DFT results

When the Mo vacancy at the Si-terminated C11b MoSi2(112) surface (most stable rearrangement of the surface atoms found with 1×1 periodicity) is calculated with r2SCAN (remark: not checked against measurements; its lowest form is Si vacancy plus Mo vacancy plus Si adatom; a lower form of the defect may exist; may depend on the cell's size; uses lower magnetic states in which it wasn't relaxed; this form of the face wouldn't be stable in equilibrium; may not be converged with the cell's size), the effective energy of formation at 300 °C with respect to the bulk stoichiometric crystal is 1.45 eV.